Computed values

orthorhombic SrPb3S4 (Cmmm), Va_Pb[0] defect (site 1 of 2), 32-site supercell, all Δμ = 0 relative to the elemental phases / SOGGA (remark: doubtful: it includes the strain energy of another functional's geometry) / formation energy: 3.1 eV
tetragonal Sc4TiIn5 (P4/mmm) / HSE (remark: doubtful: it includes the strain energy of another functional's geometry) / formation energy: -0.5 eV/atom
monoclinic Nb2O3 (C2/c), (110) slab, 8.8 Å thick layer / SevenNet-l3i5 (machine-learned potential) / surface energy: 1.4 J/m2
orthorhombic PtS2 (Pbca), two-dimensional crystal, 1L / vdW-DF-cx / ionization energy: 5.8 eV
orthorhombic Pd6Au5In (Immm), (001) slab, 6.2 Å thick layer / r²SCAN / mean distance to the nearest neighbour: 2.746 Å / distance between the film's outermost nuclei: 4.386 Å / shortest distance between two atoms: 2.710 Å
orthorhombic CdHg3STe3 (Pmm2) / WC / calculated band gap: 0.0 eV
Sr2MnO3Cl (P4/nmm) / LDA / net magnetic moment: 0.6 μB/atom
tetragonal LaCu2O4 (I41/a) / MACE-MPA-0 (machine-learned potential) / bulk modulus: 136 GPa